PBE+D2 run on triclinic As₂S₃ [P1̄], 2D sheet, thickness of 2 layers finished: ionization potential = 5.52 eV
MS2 run on 2H beta-GaSe, 2D sheet, thickness of 3 layers finished: ionization potential = 5.55 eV [experiment: GaSe (phase not stated): ionisation energy = 5.4 eV]